## cubic NiAl (space group Pm-3m), surface step with line direction [1-10] on the (110) plane, unreconstructed single-layer step, vicinal (4 4 -1) surface, terrace width 11.4 Å, second most stable edge termination in PBEsol at mid-range chemical potentials, lowest-coordinated atom Ni (CN 7), deficit of 0.5 Al atoms per period relative to bulk and terraces, averaged over Al atoms with CN 10 (cutoff 2.98 Å)
DFT (PBEsol) results
atomic shift from the bulk-truncated position perpendicular to the vicinal plane (positive toward the vacuum): 0.08 Å
average bond length change relative to bulk: 0.6 %

## the reaction Ti(C6H6)2* → Ti(cyclo[CCHCHCHCHCH])(C6H6)* + H* on Si-terminated TiSi(210) (axes b < c < a)
rev-vdW-DF2 results
remark: this method puts whole depositions too far uphill
ΔrE for separately adsorbed species: -0.67 eV

## amorphous phase of In-Ga-Zn-O with 2:1:1 cation stoichiometry, O atom (bonded to 1 In, 1 Ga and 1 Zn; to 2 In and 1 Zn without the defect; 2.56 Å from the defect) at an O vacancy holding one H (charge -1; as H on metal; the missing O was bonded to 3 In and 1 Zn; nearest metals Zn at 1.9 Å, In at 2.2 Å, In at 2.2 Å, In at 2.8 Å and Zn at 3.5 Å)
r2SCAN meta-GGA results
remark: such values missed their lab check; a learned potential made the glass; it may ionize in a larger cell; metals trap two of the electrons, and in HSE06 such forms are almost never as stable as charge +1; the sign means little, as η is near 1
nuclear quadrupole coupling constant C_Q of ¹⁷O: -2.15 MHz
asymmetry parameter of the nuclear quadrupole interaction: 0.93

## GaN(0001), with three Cl for every four top Ga atoms, etch step *GaCl + *N + HF(g) + HF(g) → *GaCl-F + *N-H + HF(g) (HF splitting its H-F bond over GaCl and N, with a second HF as the proton's relay), at one NGa₄ unit with initial-state N–Ga distances of 1.93, 1.94, 1.95 and 1.98 Å, lateral cell area 1.05 nm²
HSE06-D3(BJ)//r²SCAN+rVV10 results
remark: not checked against measurements; other bonds change too; the polar slab has an unscreened field
ΔEco-ads of the two molecules prior to reaction (negative means binding): -0.89 eV
energy of the separated products relative to the separated reactants, at the most favourable site found: 0.53 eV

## antimony-doped SiGe (F-43m) with a dopant concentration of 7.3×10²⁰ atoms/cm³ (3.12% of the silicon replaced), periodically doped ordered alloy, neutral impurities, r2SCAN cell parameters from before doping, excluding SOC
HSE06 on r²SCAN geometries results
remark: not checked against measurements
energy separation of the L valley from the lowest conduction band minimum in the undoped crystal: 0.427 eV
doping-induced change in the conduction valley offset EL − Ec: 0.012 eV

## clean molybdenum (110) surface, ordered monolayer of the phosphonic acid C11H23O3P (R-PO(OH)2 → RPO3H* + ½ H2, R = undec-10-enyl), 1-molecule cell, 3.58 molecules/nm²
optB88-vdW on rev-vdW-DF2 geometries results
remark: not checked against measurements
grafting energy per molecule from the vapour onto the ungrafted surface (favourable when negative): -3.94 eV

## gaseous C6HF5, name: pentafluorobenzene
ωB97X-D3(BJ) results
R_C–F: 1.336 Å
minimum C-C bond length: 1.383 Å
largest bonded C–C distance: 1.388 Å
R_C–H: 1.082 Å

## gaseous AlH3(AsH3)⁺, doublet, cation of: (arsine)trihydridoaluminium
ωB97X-D3(BJ) results
E_ZPE: 1.172 eV
smallest harmonic wavenumber: 73 cm-1
maximum harmonic vibrational wavenumber: 2396 cm-1